Computed values

Ge(111), H-capped at every top Ge atom, with F in place of 7.2 H per nm², removal of one surface atom as GeF4(g), cell area 1.25 nm² | HSE06//r2SCAN+rVV10 (remark: not checked against measurements; an upper bound; its electronic state is in doubt) | removal energy at the easiest site found, with any ligands taken from the surface 3.88 eV